Simulation summary

| Formula | Space group | Method | Shear modulus [GPa] | Young's modulus [GPa] |
|---|---|---|---|---|
| Nb18N19 | C2 | DFT (r2SCAN) | 194 | 481 |
| HoNi4In | Cmmm | DFT (r2SCAN) | 63 | 166 |